Calculated properties

ordered Ta<sub>1.5</sub>Nb<sub>1.5</sub>S<sub>4</sub> (space group Pm) by r2SCAN meta-GGA -> cell volume per atom 19.3 Å³/atom